Simulation summary

Crystal, Symmetry, System, Theory, DOS within ~0.4 eV of EF [states/eV per atom]
LaPd2Al4Si, P4/nmm, "neutral Pd vacancy (8-fold site), 32-atom cell", HISS, 0.287